Simulation summary

SiC (silicon carbide) in Pnma
functional: r2SCAN
remark: no self-trapped carrier was found
self-trapping energy of the hole polaron: 0.00 eV

SiO₂ (silica) in Im3̄m
functional: r2SCAN
self-trapping energy of the hole polaron: 0.73 eV
ε_STH − ε_VBM: 2.03 eV

KGaO₂ (potassium metagallate) in Pbca
functional: r2SCAN
self-trapping energy of the hole polaron: 0.78 eV
ε_STH − ε_VBM: 1.98 eV

Rb₂CaMgF₆ in P4/mbm
functional: r2SCAN
self-trapping energy of the hole polaron: 1.89 eV
ε_STH − ε_VBM: 4.90 eV
activation energy for hole hopping: 0.25 eV

SrO (strontium oxide) in R3̄m
functional: r2SCAN
self-trapping energy of the hole polaron: 0.40 eV
ε_STH − ε_VBM: 1.32 eV

AgPb₂Nb₃O₁₀ in Imm2
functional: r2SCAN
self-trapping energy of the hole polaron: 0.40 eV
ε_STH − ε_VBM: 0.92 eV

orthorhombic strontium hafnate in Pnma
functional: r2SCAN
self-trapping energy of the hole polaron: 0.56 eV
ε_STH − ε_VBM: 1.63 eV

NaCuP₂O₆ in C2/c
functional: r2SCAN
self-trapping energy of the hole polaron: 1.04 eV
ε_STH − ε_VBM: 1.99 eV

Sr₅O₄Te in Cmcm
functional: r2SCAN
self-trapping energy of the hole polaron: 0.58 eV
ε_STH − ε_VBM: 1.51 eV

Cs2(SH)(SeH) in Pm
functional: r2SCAN+rVV10
self-trapping energy of the hole polaron: 0.72 eV
ε_STH − ε_VBM: 2.30 eV

SrSnF6 in R-3
functional: r2SCAN
self-trapping energy of the hole polaron: 1.92 eV
ε_STH − ε_VBM: 4.60 eV

Mg11Ga18S36 in P1
functional: r2SCAN
self-trapping energy of the hole polaron: 1.06 eV

LiClO₄ (lithium perchlorate) in Pnma
functional: r2SCAN
self-trapping energy of the hole polaron: 1.34 eV
ε_STH − ε_VBM: 3.12 eV

Na₂TcO₄F in I4₁/amd
functional: r2SCAN
self-trapping energy of the hole polaron: 1.25 eV
ε_STH − ε_VBM: 2.51 eV

KCa₂Mo₂O₈(OH)·H₂O in Cm
functional: r2SCAN
self-trapping energy of the hole polaron: 1.37 eV
ε_STH − ε_VBM: 2.96 eV
O-site self-trapped hole (STH) level above the valence band edge: 2.96 eV

CdF₂ (cadmium fluoride) in P4₂/mnm
functional: r2SCAN
self-trapping energy of the hole polaron: 0.62 eV
ε_STH − ε_VBM: 1.80 eV

(N₂O)(SO₂F₂)₃ in P1
functional: r2SCAN+rVV10
self-trapping energy of the hole polaron: 0.13 eV
ε_STH − ε_VBM: 0.64 eV

orthorhombic silicon disulfide
functional: r2SCAN+rVV10
remark: no self-trapped carrier was found
self-trapping energy of the hole polaron: 0.00 eV

SnGeF₄ in Aem2
functional: r2SCAN+rVV10
self-trapping energy of the hole polaron: 1.49 eV
ε_STH − ε_VBM: 3.15 eV

KAsO₃ (potassium metaarsenate) in P1̄
functional: r2SCAN
self-trapping energy of the hole polaron: 1.19 eV
ε_STH − ε_VBM: 2.66 eV

K₂NaSiH₃S₂ in I4cm
functional: r2SCAN
self-trapping energy of the hole polaron: 0.90 eV
ε_STH − ε_VBM: 2.03 eV

BaGe₄O₉ (barium tetragermanate) in C2
functional: r2SCAN
self-trapping energy of the hole polaron: 1.00 eV
ε_STH − ε_VBM: 2.47 eV

Cs₂CaGeCl₆ in Fm3̄m
functional: r2SCAN
self-trapping energy of the hole polaron: 0.96 eV
ε_STH − ε_VBM: 2.20 eV

Ge2Sb2O9 in C2/c
functional: r2SCAN
self-trapping energy of the hole polaron: 0.64 eV
ε_STH − ε_VBM: 1.52 eV